ferroelectric orthorhombic HfO2, B-on-O substitution (B_{O}), substitutional site 4a, first coordination shell 3 × Hf and 1 × O, average site-to-neighbour distance 2.21 Å by r2SCAN with HSE06 band edges (remark: the host's gap may be too narrow) → transition level above valence band (+3/+2) 3.62 eV, transition level below conduction band (+3/+2) 2.46 eV, transition level above valence band (0/-1) 4.19 eV, transition level below conduction band (0/-1) 1.89 eV, transition level above valence band (-1/-3) 4.47 eV, transition level below conduction band (-1/-3) 1.61 eV
3C-SiC (No. 216), In-on-C substitution (In_{C}) by DD-RSH-CAM (remark: this method missed its lab check) → transition level above valence band (+1/0) 1.76 eV, transition level below conduction band (+1/0) 0.68 eV, transition level above valence band (0/-1) 2.19 eV, transition level below conduction band (0/-1) 0.25 eV
tetragonal PbTiO3, interstitial As atom (As_{i}) by r2SCAN with HSE06 band edges (remark: a lower state may be missing; an unsure finite-size correction; the host's gap is unsure) → transition level above valence band (+5/+3) 0.78 eV, transition level below conduction band (+5/+3) 2.28 eV
Zn2SnO4 (P4122), Au on Zn's site, on the 4c site with 4 O neighbours at a mean 1.99 Å by G0W0@r2SCAN + r2SCAN relaxation energies (remark: spin-orbit coupling matters here, and is left out; less sure for a partly filled d or f shell; the host's gap may be too narrow; not converged with the cell's size; not checked against measurements) → transition level above valence band (0/-1) 2.35 eV
interstitial O in amorphous In-Ga-Zn oxide (In:Ga:Zn = 3:1:1), at a site where it rests at charge 0 as a peroxide ion, with O bonded to Ga at 2.08 Å, In at 2.11 Å, and O bonded to In at 2.18 Å, In at 2.24 Å, In at 2.43 Å by r2SCAN (remark: a learned potential made the glass; not checked against measurements, and a related check on crystals missed; one site in one model) → transition level above valence band (0/-2) 0.49 eV
interstitial O in amorphous Ga-Zn-O with an Ga/Zn atomic ratio of 1/1, at a site where it rests at charge 0 as a peroxide ion, with O bonded to Zn at 2.10 Å, Ga at 2.25 Å, Ga at 2.27 Å, Zn at 2.34 Å, and O bonded to Zn at 1.98 Å, Zn at 2.06 Å, Zn at 2.06 Å by r2SCAN (remark: a learned potential made the glass; not checked against measurements, and a related check on crystals missed; one site in one model) → transition level above valence band (0/-2) 0.52 eV
beta-Si3N4, Hg-on-Si substitution (Hg_{Si}), M_tot = 2 μ_B at q = 0, M_tot = 1 μ_B at q = -1 by HSE06 → transition level above valence band (0/-1) 0.90 eV, transition level below conduction band (0/-1) 4.87 eV
α-GeSe, In-on-Ge substitution (In_{Ge}) by HSE06 (remark: may be too deep; a charge may not be stable; not checked against measurements) → transition level above valence band (0/-1) 0.49 eV, transition level below conduction band (0/-1) 0.88 eV